DFT results

MS0 gives C10H8N2O2 (No. 14) (remark: doubtful: it includes the strain energy of another functional's geometry) a ΔH_f of -0.2 eV atom⁻¹.
LDA gives TaVSSe3 (No. 156) a calculated energy band gap of 0.0 eV.
GGA-PBEsol predicts that InFeIr2 (No. 225) (in the MgFeIr2 lattice) has a near-Fermi-level density of states (DOS, window half-width ≈ 0.2 eV) of 0.833 states/eV per atom, a ⟨v_F⟩ of 2.215 10⁵ m/s, a spin polarisation of the electronic states near the Fermi level of -77.96 %, a G_VRH of 76.94 GPa, a modulus of elasticity (Hill average) of 214.5 GPa and a C11 of 375.8 GPa.
B1WC predicts that Au2CdGeS4 (No. 121) has a calculated energy band gap of 0.4 eV.
mTASK gives Cs2InSb (No. 11) (under uniaxial strain of +1% in the [010] direction) a calculated minimum direct band gap of 1.586 eV.
HSEsol predicts that Hf5Os4Co (No. 123) (-3% (001) biaxial strain) has a calculated energy band gap of 0.0 eV.
HSE06 predicts that ZnTlGaSe2Te2 (No. 5) (in the ZnInGaSe2Te2 lattice) has a calculated minimum direct band gap of 1.063 eV and a hole eff. mass (directional harmonic avg.) of 0.212 m₀.
r²SCAN gives BaCdIrZn6 (P3m1) a lowest q = 0 optical phonon frequency ν_opt (minus sign if imaginary) of 53.56 cm-1.